Formula; System; Functional; Remark; Dissociation energy at 0 K [eV]
gas-phase dissociation ZnEt2(NCMe)⁺ → ZnEt(NCMe)⁺ + C2H5; NCMe: acetonitrile; ωB97M-V//ωB97X-D3(BJ); not checked against measurements; 0.58
the gas-phase dissociation PHCl2⁻ → PHCl + Cl⁻; -; ωB97M-V//ωB97X-D3(BJ); not checked against measurements; 1.05
gas-phase dissociation Ti(OEt)⁺ → Ti⁺ + OEt; -; ωB97M-V//ωB97X-D3(BJ); "not checked against measurements; unsure, as CCSD(T) disagrees; a structure keeps a stray imaginary mode"; 4.39
gas-phase dissociation Rh(OMe)⁺ (rearranged) → Rh⁺ + OCH3; -; ωB97M-V//ωB97X-D3(BJ); "not checked against measurements; an atom's spin-orbit lowering may be too small"; 2.76